DFT results

crystal & system & method & remark & result \\
\hline
clean Si(111)-(2×2) with adatoms & reaction Ge2H6(g) → GeH3* + GeH3* (dissociative adsorption; GeH3 goes to the Si rest atom and GeH3 to the Si adatom) at an adatom and the nearest rest atom (bare Si and bare Si), 1.54 nm² cell & transition-state theory on HSE06-D3(BJ)//r2SCAN+rVV10 & r2SCAN+rVV10 missed its lab check on barriers & log10 of the rate of crossing the barrier in s⁻¹ (from the gas at 1 Torr, per free site, 400 °C) 1.8; log10 of the rate of crossing the barrier in s⁻¹ (from the gas at 1 Torr, per free site, 600 °C) 1.9; log10 of the rate of crossing the barrier in s⁻¹ (from the gas at 1 Torr, per free site, 800 °C) 2.0; log10 of the rate of crossing the barrier in s⁻¹ (from the gas at 1 Torr, per free site, 1000 °C) 2.1; log10 of the rate constant of crossing the barrier in s⁻¹ (from the adsorbed state, 400 °C) 8.1; log10 of the rate constant of crossing the barrier in s⁻¹ (from the adsorbed state, 600 °C) 9.0 \\
(100) germanium with a 2×1 dimer reconstruction and every dimer atom singly H-terminated & etch step (*Ge)2(*GeH)GeH + HCl(g) → (*Ge)2(*GeH)GeCl + H2(g) (HCl replacing H), 1.28 nm² cell & transition-state theory on HSE06-D3(BJ)//r2SCAN+rVV10 with a CCSD(T) cluster correction & r2SCAN+rVV10 missed its lab check on barriers & log10 of the rate of crossing the barrier in s⁻¹ (from the gas at 1 Torr, per free site, 25 °C) -17.5; log10 of the rate of crossing the barrier in s⁻¹ (from the gas at 1 Torr, per free site, 250 °C) -8.3; log10 of the rate of crossing the barrier in s⁻¹ (from the gas at 1 Torr, per free site, 600 °C) -3.3; log10 of the rate constant of crossing the barrier in s⁻¹ (from the adsorbed state, 25 °C) -11.4; log10 of the rate constant of crossing the barrier in s⁻¹ (from the adsorbed state, 250 °C) -1.1 \\
clean 2-layer Ge/Si(001)-2×1 & reaction Si2H6(g) → Si2H5* + H* (dissociative adsorption) at the two atoms of one dimer (bare Ge and bare Ge), 2.36 nm² cell & transition-state theory on HSE06-D3(BJ)//r2SCAN+rVV10 & r2SCAN+rVV10 missed its lab check on barriers & log10 of the rate of crossing the barrier in s⁻¹ (from the gas at 1 Torr, per free site, 400 °C) 2.4; log10 of the rate of crossing the barrier in s⁻¹ (from the gas at 1 Torr, per free site, 600 °C) 2.3; log10 of the rate of crossing the barrier in s⁻¹ (from the gas at 1 Torr, per free site, 800 °C) 2.3; log10 of the rate of crossing the barrier in s⁻¹ (from the gas at 1 Torr, per free site, 1000 °C) 2.3; log10 of the rate constant of crossing the barrier in s⁻¹ (from the adsorbed state, 400 °C) 7.8; log10 of the rate constant of crossing the barrier in s⁻¹ (from the adsorbed state, 600 °C) 8.7 \\
amorphous SiO₂ surface with a coverage of 4.1 OH/nm² & etch step (*O)Si(OH)3 + H3PO4(g) → *OH + Si(OH)3(OPO(OH)2)(g) (H3PO4 breaking the last Si-O back bond; once the site has reacted with 2 H2O), at the Si that starts bonded to O at 1.61, O at 1.61, O at 1.63 and O at 1.65 Å, whose 1.63 Å bond breaks, 1.45 nm² cell & transition-state theory on r2SCAN+rVV10 & this method missed its lab check on barriers; a higher saddle may lie on the way; one patch of a glass that a learned potential made; one site of one small amorphous model; the products lie above the transition state; the surface is metastable, as it has a lower form & log10 of the rate of crossing the barrier in s⁻¹ (from the gas at 1 Torr, per free site, 600 °C) -3.8; log10 of the rate constant of crossing the barrier in s⁻¹ (from the adsorbed state, 25 °C) -20.0; log10 of the rate constant of crossing the barrier in s⁻¹ (from the adsorbed state, 250 °C) -6.8; log10 of the rate constant of crossing the barrier in s⁻¹ (from the adsorbed state, 600 °C) 0.2 \\
otherwise H-covered 4H-SiC(0001) with bilayer steps & reaction SiCl3CH3(g) → SiCl2CH3* + Cl* (dissociative adsorption; SiCl2CH3 goes to the C atom and Cl to the Si atom) at an atom of a step's edge and a top atom bonded to it (bare C and bare Si), 2.62 nm² cell & transition-state theory on rev-vdW-DF2//r2SCAN+rVV10 & r2SCAN+rVV10 missed its lab check on barriers & log10 of the rate of crossing the barrier in s⁻¹ (from the gas at 1 Torr, per free site, 1100 °C) 1.3; log10 of the rate of crossing the barrier in s⁻¹ (from the gas at 1 Torr, per free site, 1350 °C) 1.3; log10 of the rate of crossing the barrier in s⁻¹ (from the gas at 1 Torr, per free site, 1600 °C) 1.3; log10 of the rate constant of crossing the barrier in s⁻¹ (from the adsorbed state, 1100 °C) 10.6; log10 of the rate constant of crossing the barrier in s⁻¹ (from the adsorbed state, 1350 °C) 10.8; log10 of the rate constant of crossing the barrier in s⁻¹ (from the adsorbed state, 1600 °C) 10.9 \\
H-covered AlN(0001) surface & reaction SiH4(g) + H* → SiH3* + H2(g) (exchange with a surface group; the molecule's H atom bonds to the surface group's H atom, and the rest of the molecule stays on the surface) at a surface Al atom, H on three top atoms in four, 1.00 nm² cell & transition-state theory on RPBE//r2SCAN+rVV10 & not checked against measurements & log10 of the rate of crossing the barrier in s⁻¹ (from the gas at 1 Torr, per free site, 1100 °C) 0.1; log10 of the rate of crossing the barrier in s⁻¹ (from the gas at 1 Torr, per free site, 1350 °C) 0.7; log10 of the rate of crossing the barrier in s⁻¹ (from the gas at 1 Torr, per free site, 1600 °C) 1.1 \\